DFT results

Crystal  Space group  Case  Functional  Volume [Å³/atom]
IrGeTe4  P-1  -  HSE06  26.0
Ti2Au  I4/mmm  -  LDA  16.1
TaRhSn  F-43m  +4.5% biaxial strain in the (001) plane  PET-MAD-S 1.6 (machine-learned potential)  20.4
LaPd2  Fd-3m  -  optPBE-vdW  20.6
InAl2GaN2Sb2  Pm  -  HSE06  19.5
Cr2Pt  Fd-3m  -  AM05  12.3
Rb4I3BrF4  Amm2  +1.5% uniaxial strain along [001]  r2SCAN  29.8
ZrTiSn2C4  P3m1  -  r2SCAN+rVV10  15.4
ZrNbW4  F-43m  -  LAK  18.4
NaCaLaH6  P3  -  HSE06  12.7
Na2ZnCl4  Cmmm  -  r2SCAN+D3(BJ)  22.9
Ta2Nb2AsBi3  Pmm2  -  HSEsol  20.8